Computed values

transition-state theory on optB88-vdW//r2SCAN+rVV10 predicts that the reaction Ru(dmpd)2 → C14H21Ru* + H* (by C-H scission; Ru(dmpd)2 = bis(2,4-dimethylpentadienyl)ruthenium) at a full inhibitor layer of bis(dimethylamino)dimethylsilane (bound by SiMe2(NMe2)2 → SiC6H17N2* + ½ H2; 1.9 per nm²), less one molecule per cell, on pristine Ru(0001) (1.57 nm² supercell, gas pressure 10 Pa) (remark: not checked against measurements; a higher saddle may lie on the way; a spectator ligand has slipped on or left its metal; an unconfirmed saddle; assumes that the H is carried off; the inhibitors move aside, over an unknown barrier; with estimated vibrations) has a log10 of the net rate per site in s⁻¹ at 150 °C, for this reaction in the absence of competing ones of 4.2, a log10 of the net rate per site in s⁻¹ at 250 °C, for this reaction in the absence of competing ones of 4.0 and a log10 of the net rate per site in s⁻¹ at 350 °C, for this reaction in the absence of competing ones of 3.3.
LAK predicts that orthorhombic Pd₂In (space group Pnma) (r2SCAN-relaxed structure, b < a < c) has a Sharvin conductance per unit area through the (001) plane of 0.673 ×10¹⁵ S/m², a Sharvin conductance per unit area through the (100) plane of 0.459 ×10¹⁵ S/m², a Sharvin conductance per unit area through the (010) plane of 0.613 ×10¹⁵ S/m², a Sharvin conductance per unit area through the (110) plane of 0.566 ×10¹⁵ S/m², a Sharvin conductance per unit area through the (101) plane of 0.513 ×10¹⁵ S/m² and a Sharvin conductance per unit area through the (011) plane of 0.668 ×10¹⁵ S/m².
rev-vdW-DF2 predicts that SiHN(C(CH₃)(NCH₃))(CH₃) on NiSi₂(111) with Si termination (remark: this method missed its lab check) has an energy of formation from CH₄(g), NH₃(g), SiH₄(g) and H₂(g) of 2.90 eV.
transition-state theory on optB88-vdW//r2SCAN+rVV10 predicts that the reaction MoCl5 → MoCl4* + Cl* at a full inhibitor layer of pentanenitrile (bound by BuCN → C5H8N* + ½ H2; 2.6 per nm²), less one molecule per cell, on pristine Mo(110) (1.54 nm² supercell, gas pressure 10 Pa) (remark: not checked against measurements; with estimated vibrations) has an activation energy of the reaction from the adsorbed state, from the local Arrhenius slope at 400 °C of 0.23 eV, a log10 k_fwd (k_fwd in s⁻¹, adsorbed reactant) at 400 °C of 11.5, a lg(k_rev/s⁻¹), T = 400 °C of 10.5 and a lg(rf / s⁻¹) per site, reverse reaction excluded, T = 400 °C of 4.1.